DFT results

Formula; Space group; Case; Theory; Remark; Surface energy per unit area [J/m2]; experiment
HfSiTe4 (110) surface; Cmc21; 7.6 Å thick; PET-MAD-S 1.6 (machine-learned potential); -; 0.61; -
orthorhombic silver indium sulfide (100) surface; -; 10.5 Å thick; DFT (LDA); doubtful: it includes the strain energy of another functional's geometry; 0.48; -
GaAl2P3 (11-20) surface; P3m1; 3.9 Å thick; revPBE; doubtful: it includes the strain energy of another functional's geometry; 0.62; -
C40 niobium disilicide (0001) surface; P6222; 4.4 Å thick; PET-MAD-S 1.6 (machine-learned potential); -; 2.23; -
ReFe3 (0001) surface; P63/mmc; 4.0 Å thick; DFT-PBEsol; doubtful: it includes the strain energy of another functional's geometry; 3.46; -
AlBN2 (11-20) surface; P3m1; 8.6 Å thick; DFT-PBEsol; -; 1.07; -
RuNiCu3 (110) surface; I4mm; 5.3 Å thick; DFT (LDA); doubtful: it includes the strain energy of another functional's geometry; 2.76; -
tungsten mononitride (WN); P63mc; (10-10) face, 5.1 Å thick; rev-vdW-DF2; doubtful: it includes the strain energy of another functional's geometry; 1.51; -
Al2NP (11-20) surface; R3m; 6.9 Å thick; DFT-PBEsol; -; 0.58; -
LaB6; Pm-3m; (111) surface, 4.8 Å film; DFT (LDA); doubtful: it includes the strain energy of another functional's geometry; 2.02; -
Co2Si-type dinickel germanide (010) surface; -; 7.7 Å thick; DFT-PBE; -; 1.51; -
BeGeAs2 (11-20) surface; R3m; 3.8 Å thick; PW91; doubtful: it includes the strain energy of another functional's geometry; 0.56; -
ScV2N2Br (11-20) surface; P-6m2; 4.7 Å thick; DFT-PBE; -; 0.65; -
face-centered cubic titanium (110) surface; -; 10.0 Å thick; PET-OMat-S (machine-learned potential); -; 1.78; Ti (P63/mmc): mean surface energy = 1.7 J/m²
LuScNi2Sb2 (11-20) surface; R3m; 8.6 Å thick; DFT-r2SCAN; doubtful: it includes the strain energy of another functional's geometry; 1.48; -
CoPd (100) surface; Pmmn; 7.9 Å thick; PET-OMat-S (machine-learned potential); -; 1.77; -